Crystal; System; Functional; Remark; ¹¹⁵In quadrupole coupling C_Q (eQV_zz/h) [MHz]
a-InGaZnO4 (cooling rate 270 K/ps); "In atom (bonded to 5 O; 2.65 Å from the defect) at interstitial H (charge +1; as a hydroxyl; nearest metals In at 2.4 Å, In at 2.6 Å, Zn at 2.8 Å, Zn at 2.8 Å and Ga at 2.8 Å)"; LAK on r²SCAN geometries; "such values missed their lab check, which had only other elements; a learned potential made the glass; the sign means little, as η is near 1"; -250